DFT results

TiCu₂AgS₄ [I-42m, tetragonal], Cl atom occupying a S lattice site, 1-in-16 replacement; optPBE-vdW (remark: doubtful: it includes the strain energy of another functional's geometry); energy of substitution -1.08 eV
rock-salt YP [Fm-3m], S substituting for P, 1 in 16; r²SCAN; energy of substitution -1.65 eV